Calculated properties

Formula, Space group, Theory, Lowest optical phonon frequency at Γ (imaginary shown as negative) [1/cm], 300 K lattice-scattering resistivity in the basal plane [μΩ-cm], Phonon-limited resistivity along the c axis at room temperature [μΩ-cm], Electron-phonon coupling strength λ, Electronic mean free path at room temperature [nm]
tetragonal GaCuGe, #129, DFT (PBEsol), 69.86, 13.95, 14.86, 0.748, 7.224